PBEsol gives CsKS (R-3m) (remark: without LO-TO splitting) a highest-frequency Γ mode without LO–TO splitting of 179 1/cm.
HSE06 gives Ti$_2$NbB$_2$ (P4/mbm) a theoretical bandgap energy of 0.00 eV.
r2SCAN predicts that BeZnSe$_2$ (R3m) (+1% uniaxial deformation along [0001]) has an average volume per atom of 20.1 Å³ per atom.
LDA predicts that GaBN$_2$ (Cm) has a formation energy referenced to the P63mc phases of GaN and BN of 378.8 meV/atom.